First-principles data

DFT-HSE06 run on Tm2S3 (space group R-3c), holes finished: 300 K Seebeck coefficient when doped to 1e+18 carriers per cubic centimeter = 541 μV K⁻¹, 300 K Seebeck coefficient when doped to 1e+19 carriers per cubic centimeter = 351 μV K⁻¹, 300 K Seebeck coefficient when doped to 1e+20 carriers per cubic centimeter = 196 μV K⁻¹, 300 K Seebeck coefficient when doped to 1e+21 carriers per cubic centimeter = 75 μV K⁻¹
HSE06 + spin-orbit coupling run on La₂O₂(O₂) (space group C2/m), mobile electrons finished: 300 K Seebeck coefficient when doped to 1e+18 carriers per cubic centimeter = -522 μV K⁻¹, 300 K Seebeck coefficient when doped to 1e+19 carriers per cubic centimeter = -326 μV K⁻¹, 300 K Seebeck coefficient when doped to 1e+20 carriers per cubic centimeter = -148 μV K⁻¹, 300 K Seebeck coefficient when doped to 1e+21 carriers per cubic centimeter = -49 μV K⁻¹
HSE06 + spin-orbit coupling run on Y₃TaO₇ (space group P1̄), mobile electrons finished: 300 K Seebeck coefficient when doped to 1e+18 carriers per cubic centimeter = -638 μV K⁻¹, 300 K Seebeck coefficient when doped to 1e+19 carriers per cubic centimeter = -440 μV K⁻¹, 300 K Seebeck coefficient when doped to 1e+20 carriers per cubic centimeter = -242 μV K⁻¹, 300 K Seebeck coefficient when doped to 1e+21 carriers per cubic centimeter = -68 μV K⁻¹
HSE06 + spin-orbit coupling run on NaPd₃Si₂ (space group Imm2), p-type transport finished: 300 K Seebeck coefficient when doped to 1e+18 carriers per cubic centimeter = -8 μV K⁻¹, 300 K Seebeck coefficient when doped to 1e+19 carriers per cubic centimeter = -8 μV K⁻¹, 300 K Seebeck coefficient when doped to 1e+20 carriers per cubic centimeter = -8 μV K⁻¹, 300 K Seebeck coefficient when doped to 1e+21 carriers per cubic centimeter = -8 μV K⁻¹
r2SCAN + spin-orbit coupling run on MgCd2ZnSe4 (space group I-4), electrons finished: 300 K Seebeck coefficient when doped to 1e+18 carriers per cubic centimeter = -249 μV K⁻¹, 300 K Seebeck coefficient when doped to 1e+19 carriers per cubic centimeter = -91 μV K⁻¹, 300 K Seebeck coefficient when doped to 1e+20 carriers per cubic centimeter = -24 μV K⁻¹
HSE06 + spin-orbit coupling run on CdZnSn₂As₄ (space group I4̄), p-type transport finished: 300 K Seebeck coefficient when doped to 1e+18 carriers per cubic centimeter = 436 μV K⁻¹, 300 K Seebeck coefficient when doped to 1e+19 carriers per cubic centimeter = 245 μV K⁻¹, 300 K Seebeck coefficient when doped to 1e+20 carriers per cubic centimeter = 96 μV K⁻¹, 300 K Seebeck coefficient when doped to 1e+21 carriers per cubic centimeter = 39 μV K⁻¹
r2SCAN + spin-orbit coupling run on YWN₃ (space group P2₁/m), mobile electrons finished: 300 K Seebeck coefficient when doped to 1e+18 carriers per cubic centimeter = -446 μV K⁻¹, 300 K Seebeck coefficient when doped to 1e+19 carriers per cubic centimeter = -253 μV K⁻¹, 300 K Seebeck coefficient when doped to 1e+20 carriers per cubic centimeter = -93 μV K⁻¹, 300 K Seebeck coefficient when doped to 1e+21 carriers per cubic centimeter = -21 μV K⁻¹
HSE06 + spin-orbit coupling run on BaMgSi (space group P4/nmm), mobile electrons finished: 300 K Seebeck coefficient when doped to 1e+18 carriers per cubic centimeter = 14 μV K⁻¹, 300 K Seebeck coefficient when doped to 1e+19 carriers per cubic centimeter = 13 μV K⁻¹, 300 K Seebeck coefficient when doped to 1e+20 carriers per cubic centimeter = 7 μV K⁻¹, 300 K Seebeck coefficient when doped to 1e+21 carriers per cubic centimeter = -14 μV K⁻¹
HSE06 + spin-orbit coupling run on pyrite platinum pernitride, mobile electrons finished: 300 K Seebeck coefficient when doped to 1e+18 carriers per cubic centimeter = -598 μV K⁻¹, 300 K Seebeck coefficient when doped to 1e+19 carriers per cubic centimeter = -403 μV K⁻¹, 300 K Seebeck coefficient when doped to 1e+20 carriers per cubic centimeter = -230 μV K⁻¹, 300 K Seebeck coefficient when doped to 1e+21 carriers per cubic centimeter = -146 μV K⁻¹
r2SCAN + spin-orbit coupling run on Na2SrMg(PO4)2 (space group C2/c), holes (remark: The holes are so heavy that they may hop rather than move in bands, which the calculation assumes) finished: 300 K Seebeck coefficient when doped to 1e+18 carriers per cubic centimeter = 755 μV K⁻¹, 300 K Seebeck coefficient when doped to 1e+19 carriers per cubic centimeter = 556 μV K⁻¹, 300 K Seebeck coefficient when doped to 1e+20 carriers per cubic centimeter = 358 μV K⁻¹, 300 K Seebeck coefficient when doped to 1e+21 carriers per cubic centimeter = 168 μV K⁻¹
HSE06 + spin-orbit coupling run on La₃Ga₅SiO₁₄ (lanthanum gallium silicate) (space group P3), p-type transport (remark: The holes are so heavy that they may hop rather than move in bands, which the calculation assumes) finished: 300 K Seebeck coefficient when doped to 1e+18 carriers per cubic centimeter = 756 μV K⁻¹, 300 K Seebeck coefficient when doped to 1e+19 carriers per cubic centimeter = 557 μV K⁻¹, 300 K Seebeck coefficient when doped to 1e+20 carriers per cubic centimeter = 358 μV K⁻¹, 300 K Seebeck coefficient when doped to 1e+21 carriers per cubic centimeter = 159 μV K⁻¹
HSE06 + spin-orbit coupling run on SnN2S2 (space group C2/m), holes finished: 300 K Seebeck coefficient when doped to 1e+18 carriers per cubic centimeter = 693 μV K⁻¹, 300 K Seebeck coefficient when doped to 1e+19 carriers per cubic centimeter = 495 μV K⁻¹, 300 K Seebeck coefficient when doped to 1e+20 carriers per cubic centimeter = 298 μV K⁻¹, 300 K Seebeck coefficient when doped to 1e+21 carriers per cubic centimeter = 110 μV K⁻¹
r2SCAN + spin-orbit coupling run on Ag₂HfAs₂O₆ (space group C2/m), p-type transport finished: 300 K Seebeck coefficient when doped to 1e+18 carriers per cubic centimeter = 505 μV K⁻¹, 300 K Seebeck coefficient when doped to 1e+19 carriers per cubic centimeter = 310 μV K⁻¹, 300 K Seebeck coefficient when doped to 1e+20 carriers per cubic centimeter = 134 μV K⁻¹, 300 K Seebeck coefficient when doped to 1e+21 carriers per cubic centimeter = 43 μV K⁻¹
r2SCAN + spin-orbit coupling run on Cs₃B₆H₁₂S₄Br (space group P6₃mc), p-type transport (remark: The holes are so heavy that they may hop rather than move in bands, which the calculation assumes) finished: 300 K Seebeck coefficient when doped to 1e+18 carriers per cubic centimeter = 672 μV K⁻¹, 300 K Seebeck coefficient when doped to 1e+19 carriers per cubic centimeter = 474 μV K⁻¹, 300 K Seebeck coefficient when doped to 1e+20 carriers per cubic centimeter = 275 μV K⁻¹, 300 K Seebeck coefficient when doped to 1e+21 carriers per cubic centimeter = 78 μV K⁻¹
HSE06 + spin-orbit coupling run on BaIn₂ (space group Imma), p-type transport finished: 300 K Seebeck coefficient when doped to 1e+18 carriers per cubic centimeter = 1 μV K⁻¹, 300 K Seebeck coefficient when doped to 1e+19 carriers per cubic centimeter = 1 μV K⁻¹, 300 K Seebeck coefficient when doped to 1e+20 carriers per cubic centimeter = 2 μV K⁻¹, 300 K Seebeck coefficient when doped to 1e+21 carriers per cubic centimeter = 10 μV K⁻¹
r2SCAN + spin-orbit coupling run on BaGa₂Se₂S₂ (space group Cccm), mobile electrons finished: 300 K Seebeck coefficient when doped to 1e+18 carriers per cubic centimeter = -383 μV K⁻¹, 300 K Seebeck coefficient when doped to 1e+19 carriers per cubic centimeter = -195 μV K⁻¹, 300 K Seebeck coefficient when doped to 1e+20 carriers per cubic centimeter = -61 μV K⁻¹
r2SCAN + spin-orbit coupling run on ZnAlPS (space group R3m), p-type transport finished: 300 K Seebeck coefficient when doped to 1e+18 carriers per cubic centimeter = 534 μV K⁻¹, 300 K Seebeck coefficient when doped to 1e+19 carriers per cubic centimeter = 340 μV K⁻¹, 300 K Seebeck coefficient when doped to 1e+20 carriers per cubic centimeter = 165 μV K⁻¹, 300 K Seebeck coefficient when doped to 1e+21 carriers per cubic centimeter = 48 μV K⁻¹
r2SCAN + spin-orbit coupling run on rhombohedral barium bismuthate, mobile electrons (remark: The undoped crystal's own electrons and holes change the coefficient by 10 μV/K or more up to 10¹⁸ per cm³ at 300 K, up to 10¹⁹ at 600 K and up to 10²⁰ at 900 K, and the second set's often at heavier doping and lower temperature too. Those values hang on the gap, and on giving electrons and holes the same relaxation time. r2SCAN usually makes a gap too narrow. HSE06 gives these bands a gap of 0.67 eV) finished: 300 K Seebeck coefficient when doped to 1e+18 carriers per cubic centimeter = -405 μV K⁻¹, 300 K Seebeck coefficient when doped to 1e+19 carriers per cubic centimeter = -232 μV K⁻¹, 300 K Seebeck coefficient when doped to 1e+20 carriers per cubic centimeter = -80 μV K⁻¹, 300 K Seebeck coefficient when doped to 1e+21 carriers per cubic centimeter = -24 μV K⁻¹
HSE06 + spin-orbit coupling run on Ba₂YInSe₅ (space group Cmc2₁), p-type transport finished: 300 K Seebeck coefficient when doped to 1e+18 carriers per cubic centimeter = 477 μV K⁻¹, 300 K Seebeck coefficient when doped to 1e+19 carriers per cubic centimeter = 286 μV K⁻¹, 300 K Seebeck coefficient when doped to 1e+20 carriers per cubic centimeter = 134 μV K⁻¹, 300 K Seebeck coefficient when doped to 1e+21 carriers per cubic centimeter = 37 μV K⁻¹
HSE06 + spin-orbit coupling run on Li₅NBr₂ (space group Immm), p-type transport (remark: The holes are so heavy that they may hop rather than move in bands, which the calculation assumes) finished: 300 K Seebeck coefficient when doped to 1e+18 carriers per cubic centimeter = 815 μV K⁻¹, 300 K Seebeck coefficient when doped to 1e+19 carriers per cubic centimeter = 617 μV K⁻¹, 300 K Seebeck coefficient when doped to 1e+20 carriers per cubic centimeter = 418 μV K⁻¹, 300 K Seebeck coefficient when doped to 1e+21 carriers per cubic centimeter = 219 μV K⁻¹
HSE06 + spin-orbit coupling run on AgSnF₅ (space group C2/c), p-type transport (remark: The holes are so heavy that they may hop rather than move in bands, which the calculation assumes) finished: 300 K Seebeck coefficient when doped to 1e+18 carriers per cubic centimeter = 784 μV K⁻¹, 300 K Seebeck coefficient when doped to 1e+19 carriers per cubic centimeter = 586 μV K⁻¹, 300 K Seebeck coefficient when doped to 1e+20 carriers per cubic centimeter = 388 μV K⁻¹, 300 K Seebeck coefficient when doped to 1e+21 carriers per cubic centimeter = 196 μV K⁻¹
r2SCAN + spin-orbit coupling run on Sr₂PN₃ (space group Cmce), p-type transport finished: 300 K Seebeck coefficient when doped to 1e+18 carriers per cubic centimeter = 536 μV K⁻¹, 300 K Seebeck coefficient when doped to 1e+19 carriers per cubic centimeter = 340 μV K⁻¹, 300 K Seebeck coefficient when doped to 1e+20 carriers per cubic centimeter = 165 μV K⁻¹, 300 K Seebeck coefficient when doped to 1e+21 carriers per cubic centimeter = 62 μV K⁻¹
HSE06 + spin-orbit coupling run on Ag₃TaTe₄ (space group P4̄3m), p-type transport finished: 300 K Seebeck coefficient when doped to 1e+18 carriers per cubic centimeter = 468 μV K⁻¹, 300 K Seebeck coefficient when doped to 1e+19 carriers per cubic centimeter = 274 μV K⁻¹, 300 K Seebeck coefficient when doped to 1e+20 carriers per cubic centimeter = 114 μV K⁻¹, 300 K Seebeck coefficient when doped to 1e+21 carriers per cubic centimeter = 41 μV K⁻¹
HSE06 + spin-orbit coupling run on H₅As₃O₁₀ (triarsenic acid) (space group P1̄), p-type transport (remark: The holes are so heavy that they may hop rather than move in bands, which the calculation assumes) finished: 300 K Seebeck coefficient when doped to 1e+18 carriers per cubic centimeter = 754 μV K⁻¹, 300 K Seebeck coefficient when doped to 1e+19 carriers per cubic centimeter = 556 μV K⁻¹, 300 K Seebeck coefficient when doped to 1e+20 carriers per cubic centimeter = 358 μV K⁻¹, 300 K Seebeck coefficient when doped to 1e+21 carriers per cubic centimeter = 162 μV K⁻¹